First-principles data

a single Au adatom on W(110) (unreacted with the surface) was studied in r2SCAN+rVV10 (remark: this method missed its lab check), where its adsorption energy relative to the isolated gas-phase atom (positive = exothermic) equals 4.21 eV.
atomic Si adsorbed on Ru/Si-terminated CsCl-type RuSi(110) was studied in RPBE//rev-vdW-DF2 (remark: the same calculation in rev-vdW-DF2 missed its lab check), where its formation energy w.r.t. SiH₄(g) + H₂(g) equals 0.26 eV.